HfMo6S8 (P1, triclinic) by r2SCAN meta-GGA -> magnetic moment 0.00 μB per atom
chalcopyrite ZnSiN2 by HSE06 hybrid DFT -> magnetic moment 0.00 μB per atom
W3B5 (P-62m) by r2SCAN meta-GGA -> magnetic moment 0.00 μB per atom
BeB2C4 (Cm, monoclinic) by HSE06 hybrid DFT -> magnetic moment 0.00 μB per atom
RuC (F-43m, cubic) by r2SCAN meta-GGA -> magnetic moment 0.00 μB per atom
SrW2O6 (Pbcn, orthorhombic) by r²SCAN+U (remark: the magnetic order is undecided) -> magnetic moment 0.22 μB per atom
Ge2Se3 (P-3m1, trigonal) by vdW-DF-cx -> magnetic moment 0.00 μB per atom
Ti3Pt2AuO (Fd-3m, cubic) by DFT (PBEsol) -> magnetic moment 0.00 μB per atom
Zr2S3 (R-3) by r²SCAN+rVV10 -> magnetic moment 0.00 μB per atom
SnV6O12 (R-3, rhombohedral) by r2SCAN meta-GGA (remark: the magnetic order is undecided) -> magnetic moment 0.53 μB per atom
Li4Tl3Pb (I4/mmm) by r2SCAN meta-GGA -> magnetic moment 0.00 μB per atom
RhTe2 (Pa-3, cubic) by r²SCAN+rVV10 -> magnetic moment 0.00 μB per atom